First-principles data

Ga3Al3NAs5 (No. 25), ε_biax = +1.6% in the (001) plane, all other strains zero by optB88-vdW → average electron effective mass 0.05 m0
RbKNb2O6 (No. 123) by TPSS → average electron effective mass 0.39 m0